Computed values

DFT-r2SCAN gives TiW2Re4 in I4mm, no. 107 a mean atomic volume of 15.2 Å³ per atom.

DFT-r2SCAN predicts that a neutral vacancy on the silicon sublattice (V_Si) (site 3 of 5) in W4MoGe5Si5 in Cm, no. 8 (calculated in a cell of 30 atoms) has a density of electronic states g(E) within roughly 0.4 eV on either side of the Fermi level of 0.324 states/eV per atom.

PET-OMat-S+D3(BJ) (machine-learned potential) predicts that Sc3In2Al3N8 in P3m1, no. 156 has a bulk modulus of 155 GPa.

HSEsol gives an aluminum-on-molybdenum substitution (Al_Mo) (next to 4 Se and 2 Te) in a sheet of Mo2VSe5Te (1/6 substitution) (remark: doubtful: the moment doesn't fit the electron count, so bands are partly filled on this k-mesh) a calculated energy gap between occupied and unoccupied states of 0.000 eV, a net spin magnetic moment per cell of 0.997 μB and a highest spin moment of any atom of 1.310 μB.

HSE12s predicts that Ti12CO3N2 in Cmm2, no. 35 has a mean atomic volume of 12.1 Å³ per atom.

DFT-PBEsol predicts that a neutral vacancy on the tantalum sublattice (V_Ta) (13-fold site) in Ta3Ni2 in I4/mmm, no. 139 (calculated in a cell of 25 atoms) has a density of electronic states g(E) within roughly 0.4 eV on either side of the Fermi level of 0.881 states/eV per atom.

DFT-HSE06 predicts that the (001) Mg5YAg6 surface in P2/m, no. 10 (t_film = 21.3 Å) has a calculated band gap E_g of 0.00 eV.

OFR2 predicts that a lead-on-indium substitution (Pb_In) (site 3 of 4) in In4Ga3As7 in Cm, no. 8 (1/12 substitution) (remark: doubtful: it includes the strain energy of another functional's geometry) has a substitution energy E_sub of 1.15 eV.